1. NbWSe4 (space group Cm): rev-vdW-DF2 mean atomic volume 21.1 Å³ per atom
2. ScCu9Al2 (space group C2/m, #12), neutral copper vacancy (6-fold site), 36-atom cell, from the pure elements: r2SCAN+D3(BJ)-ATM (remark: doubtful: it includes the strain energy of another functional's geometry) formation enthalpy 0.52 eV
3. Mo2CoB2 (space group Immm, #71), (100) slab, 11.0 Å film: DFT (r2SCAN) surface energy γ 4.12 J/m^2
4. V2Se3 (space group P2_1/m, #11): DFT (PBEsol) Debye temperature from elastic constants 371.6 K
5. VPtS2Se2 (space group C2/m): r2SCAN+D3(BJ) formation energy per atom -0.72 eV/atom
6. ScHf5N5 (space group P-1, #2), neutral hafnium vacancy (site 3 of 3), 33-atom cell, from the pure elements: DFT (PBEsol) formation enthalpy 3.59 eV
7. ordered In0.25Ga0.75P0.5As0.5 (space group Cm, #8), (010) slab, 10.0 Å film: HSE06@PBE E_vac − E_CBM 3.95 eV
8. LuFe4Ge2 (space group P4_2/mnm, #136), (100) slab, 3.5 Å film: HSE12 N(E) within ~0.2 eV of EF 0.289 states/eV per atom, spin polarization near the Fermi level -12.50 %, maximum spin magnetic moment on a single atom 3.096 Bohr magnetons
9. Ag2CuTaTe4 (space group P-42m, #111), cadmium dopant on a copper site, 1 in 4: hybrid DFT (HSE06) calculated largest Eg near the Fermi energy 1.769 eV, calculated energy separation between the highest filled and lowest empty states 0.000 eV
10. Cd4IBr7 (space group Pm): MS-PBEl (remark: doubtful: it includes the strain energy of another functional's geometry) enthalpy of mixing ΔH_mix from the R-3m end members CdBr2 and CdI2 2.770 meV per atom
11. ZrTa2Si2 (space group P4/mbm, #127), (100) slab, 10.3 Å film: r2SCAN+D3(BJ)-ATM+SOC (remark: doubtful: it includes the strain energy of another functional's geometry) surface energy γ 2.92 J/m^2
12. Zr4RhCo (space group I422, #97), scandium dopant on a zirconium site, 1 in 16: DFT (r2SCAN) unit-cell edge length a 6.401 Å, c-axis lattice parameter 5.624 Å, average distance from the dopant site to its 15 nearest neighbors 3.214 Å, relative change in volume per atom 0.184 %
13. LaScCo2GeSi (space group Imm2): DFT (PBEsol) formation energy per atom -0.69 eV/atom
14. CsMnVCl6 (space group P312, #149), neutral vanadium interstitial, 27-atom cell, from the pure elements: MACE-MPA-0 (machine-learned potential) formation enthalpy 1.29 eV
15. lutetium orthovanadate (LuVO4) (space group C2/c, #15), iron dopant on a vanadium site, 1 in 4: DFT (PBEsol) total magnetization of the cell 3 Bohr magnetons, maximum spin magnetic moment on a single atom 2.008 Bohr magnetons
16. TiMnTe4 (space group P-3m1), Sn substituting for Ti, 1 in 4: HSEsol (remark: doubtful) total magnetization of the cell 13.49 Bohr magnetons